## ScOBr (space group Pmmn)
DFT (LDA) results
calculated VBM–CBM gap: 3.05 eV

## ScTiP2 (space group R-3m)
DFT (r2SCAN) results
electronic density of states near the Fermi level (within about 0.2 eV): 0.510 states/eV per atom
mean magnitude of the group velocity on the Fermi surface: 4.420 10⁵ m/s

## CdCN2 (space group I-42d), biaxially strained by -1.5% in the (100) plane
hybrid DFT (HSE06) results
c lattice constant: 5.522 angstrom
mass density: 3.716 g/cm3
average nearest-neighbor distance: 1.465 angstrom
shortest N nearest-neighbour distance: 1.221 angstrom
d_max from N to its first coordination shell: 1.221 angstrom
(100) out-of-plane strain: 2.781 %

## HgV2O6 (space group C2/m)
DFT-PBEsol results
Debye temperature from elastic constants: 279.0 K

## In2ZrF6 (space group P-3m1), biaxially strained by -3.6% in the (0001) plane
rVV10 results
remark: without LO-TO splitting
maximum zone-center phonon frequency (no LO-TO splitting): 551 cm⁻¹

## MgYIr2Ga2 (space group P-3m1)
MACE-MPA-0 (machine-learned potential) results
C44: 38.55 GPa
Hill-averaged Poisson ratio: 0.323
longitudinal sound speed in the polycrystalline material: 3.878 km s⁻¹
speed of sound (shear waves, polycrystal): 1.984 km s⁻¹
Debye temperature from elastic constants: 252.7 K

## Sr2ScTaO6 (space group R-3)
N12 results
electron effective mass m*: 0.77 mₑ

## CoNi2Zn3 (space group P4/mmm)
PET-OMat-S (machine-learned potential) results
G_Hill: 46.46 GPa
Hill-averaged Young's modulus: 126.4 GPa
C11: 163.3 GPa
C12: 152.1 GPa
C13: 136.3 GPa
C33: 181.7 GPa